Computed values

formula & case & theory & remark & total IR intensity of their stretching modes after the reaction step (electric field normal to the surface) [km/mol] \\
\hline
H/Si(110) (H-capped everywhere but the reacting site) & cell's unreacted Si-H bonds (9, held in place) around the step Si2H5* → SiH* + SiH4(g) (at two bonded surface atoms (Si-Si2H5 and Si-H)), 1.3 nm² cell & PBEsol Born charges & not checked against measurements; the product may have lower forms; rough, from few k-points & 51 \\